Computed values

[r2SCAN+rVV10] OH-terminated α-quartz SiO₂(0001) with 9.7 OH nm⁻² as geminal silanols, surface O atom (bonded to H and Si, and to Si of the adsorbate; donating an H bond to O; 0.1 Å above the adsorbate-free surface's top heavy atom) beside intact adsorbed SiCl2, coverage 0.70 per nm²: O–H bond length = 1.00 Å, O–Si bond length = 1.68 Å, O–Si bond length to the adsorbate = 1.97 Å, r(H···O) as hydrogen-bond donor = 1.76 Å
[r2SCAN+rVV10] hydroxylated monoclinic HfO2(-111), with 2.3 terminal OH, 2.3 bridging OH and 2.3 H2O per nm², surface O atom (bonded to H and Hf, and to Al of the adsorbate; 0.2 Å below the adsorbate-free surface's top heavy atom) beside the adsorbed product of the step O-H* + AlMe2(OiPr) → O-AlMe(OiPr)* + CH4, coverage 0.76 per nm² (remark: the product may have lower forms): O–H bond length = 0.96 Å, O–Hf bond length = 2.22 Å, O–Al bond length to the adsorbate = 1.82 Å